DFT results

Task: estimate the transition-state theory on rev-vdW-DF2//r²SCAN+rVV10 result for the etch step (*CH2)(*O)2SiF + H(g) → (*O)2SiF• + *CH3 (H• breaking the Si-C back bond, from the C side; CH2 in place of one of the site's O neighbours) on SiO2(101) (α-cristobalite) with a surface hydroxyl density of 4.9 nm⁻² in the form of single silanols (surface area of 1.63 nm² per cell) (remark: r2SCAN+rVV10 missed its lab check on barriers; semilocal DFT tends to lower or remove radicals' barriers).
Answer: log10 of the reaction rate per free site (s⁻¹) from the gas at 1 Torr and 25 °C -13.3, log10 of the reaction rate per free site (s⁻¹) from the gas at 1 Torr and 250 °C -5.4 and log10 of the reaction rate per free site (s⁻¹) from the gas at 1 Torr and 600 °C -1.3